Calculated properties

At the GGA-PBEsol level, ordered AlP$_{0.25}$As$_{0.75}$ [P-43m, #215] (ε_[001] = +2%, uniaxial) shows a calculated band gap of 1.15 eV. According to r2SCAN+D4, lutetium fluoride (LuF$_{3}$) [P-3m1, #164] has a volume of 13.2 Å³ per atom.